With r²SCAN+rVV10, we obtain for a free-standing 2D crystal of ordered InSe0.5S0.5 (under -1.2% of biaxial strain in its plane) (remark: doubtful) an EA of 4.17 eV.